{"formula": "intermetallic MnRhPtIn", "sg": "F-43m", "xc": "DFT (PBEsol)", "volume per atom [Å³/atom]": 15}
{"formula": "Na2CdF6 (sodium cadmium fluoride)", "sg": "Fm-3m", "xc": "DFT (r2SCAN)", "crystallographic density Dx [g/cm^3]": 3.696, "mean distance to the closest neighbouring atom [Å]": 2.193, "lattice constant a [Å]": 7.881, "mean Na-site bond distance (CN = 12) [Å]": 2.787}
{"formula": "ScSnTe (scandium tin telluride)", "sg": "P4/nmm", "case": "pressurized to 1 GPa", "xc": "DFT (r2SCAN)", "mean density of states in a window of roughly ±0.2 eV centred on EF [states/eV per atom]": 0.451}
{"formula": "AsGaIn5Sb5", "sg": "P3m1", "xc": "MACE-MPA-0 (machine-learned potential)", "lowest q = 0 optical phonon frequency ν_opt (minus sign if imaginary) [cm^-1]": 22.71}
{"formula": "CsNaO", "sg": "P4/nmm", "xc": "DFT (LDA)", "remark": "doubtful: it relaxed to a cell whose proportions differ from the given one's by over 8%", "C13 [GPa]": 25.98, "C33 [GPa]": 28.26, "C44 [GPa]": 14.72, "polycrystalline Poisson's ratio ν (Hill average)": 0.287, "longitudinal sound speed in the polycrystalline material [km/s]": 3.281, "transverse wave speed cT in a polycrystalline solid [km/s]": 1.794}
{"formula": "BNaO2", "sg": "Cmc21", "case": "uniaxially strained by +1.5% along [010]", "xc": "DFT (r2SCAN)", "lowest q = 0 optical phonon frequency ν_opt (minus sign if imaginary) [cm^-1]": 49.34}
{"formula": "Br4ClISc2", "sg": "Cm", "xc": "r²SCAN+D3(BJ)", "volume per atom [Å³/atom]": 31}
{"formula": "Ti2AuB2 (titanium gold boride)", "sg": "Cmmm", "xc": "hybrid DFT (HSE06)", "enthalpy of formation [eV/atom]": -0.8}